Computed values

Calculations on Al on Zr's site next to Sc on Zr's site in monoclinic ZrO2 (P21/c) (charge -1, spin 1/2, about C1 symmetry) with r2SCAN on HSE06 geometries (remark: this charge is never the stable one) yield a total aluminum spin population of -0.01 electrons, a total oxygen spin population of 1.03 electrons, a total scandium spin population of -0.01 electrons and a total zirconium spin population of -0.02 electrons.
Calculations on C on O's site next to Ca on Al's site in alpha-Al2O3 (R-3c) (charge -1, spin 1, about C1 symmetry) with r2SCAN on HSE06 geometries yield a total aluminum spin population of 0.12 electrons, a total carbon spin population of 1.50 electrons, a total calcium spin population of 0.06 electrons and a total oxygen spin population of 0.33 electrons.
With r2SCAN on HSE06 geometries, we obtain for the Al_{Mg}–Sc_{Mg} complex in MgO (charge state +1, total spin 1/2, approximate point group C2v) a total aluminum spin population of 0.01 electrons, a total magnesium spin population of 0.15 electrons, a total oxygen spin population of 0.23 electrons and a total scandium spin population of 0.60 electrons.
Calculations on the Al_{Si}–Sc_{Si} complex in 4H-SiC (#186) (4H, charge state -1, S = 1/2, hexagonal and quasi-cubic Si sites, approximately Cs symmetry) with r2SCAN on HSE06 geometries yield a total aluminum spin population of 0.01 electrons, a total carbon spin population of 0.86 electrons, a total scandium spin population of 0.11 electrons and a total silicon spin population of 0.02 electrons.
Calculations on the Y_{Al}–V_{Al} complex in AlN (charge state -1, S = 1, approximately Cs symmetry) with r2SCAN on HSE06 geometries yield a total aluminum spin population of 0.01 electrons, a total nitrogen spin population of 1.99 electrons and a total yttrium spin population of 0.01 electrons.
Calculations on the Al_{La}–N_{O} complex in hexagonal La₂O₃ (q = 0, S = 1/2, 6-fold coordinated O site with a mean La–O distance of 2.73 Å, approximate Cs symmetry) with r2SCAN on HSE06 geometries (remark: this charge is never the stable one) yield a total aluminum spin population of 0.00 electrons, a total lanthanum spin population of 0.05 electrons, a total nitrogen spin population of 0.87 electrons and a total oxygen spin population of 0.08 electrons.